First-principles data

tetragonal Sr2AuIn8 in P4/mmm by DFT (r2SCAN) -> width of hyperbolic range 0.00 eV, mean interband ε2 from 800 to 2500 nm 62
hexagonal TmFe4B in P6/mmm by DFT (r2SCAN) -> width of hyperbolic range 0.00 eV, mean interband ε2 from 800 to 2500 nm 39
Sr3Rh4Ga2 in C2/m by DFT (r2SCAN) -> width of hyperbolic range 0.00 eV, mean interband ε2 from 800 to 2500 nm 27
BaCaGa4 in Immm by DFT (r2SCAN) -> width of hyperbolic range 0.00 eV, mean interband ε2 from 800 to 2500 nm 20